Simulation summary

According to HSE, an O vacancy near the interface of amorphous ZrO2 on amorphous SiO2 (1.3 Å into the amorphous ZrO2 from interface 2, at a site bonded to 3 Zr) (remark: one site in one model; a metastable level; this method missed its lab check; includes rebonding) has an energy of the vertical +1 → 0 charge transition level measured from the valence band edge of amorphous ZrO2 of 4.90 eV, an energy gained by relaxing the defect in charge state 0 from the geometry of charge state +1 of 1.10 eV, an energy of the vertical 0 → +1 charge transition level measured from the valence band edge of amorphous ZrO2 of 2.66 eV, an energy gained by relaxing the defect in charge state +1 from the geometry of charge state 0 of 1.14 eV and a ΔQ (+1/0) of 6.5 amu^½ Å.